First-principles data

According to HSE, the point defect V_La⁰ in rhombohedral LaSc3O6 [R3] (40-atom supercell) has a theoretical widest gap near the Fermi level of 3.950 eV, a theoretical gap between filled and empty levels of 1.790 eV, a net spin moment of the cell of 3 μB and a largest spin moment on one atom of 0.761 μB. At the HSEsol level, hexagonal V4InAlC2 (11-20) [P-6m2] (4.4 Å thick layer) shows a work function of 4.3 eV.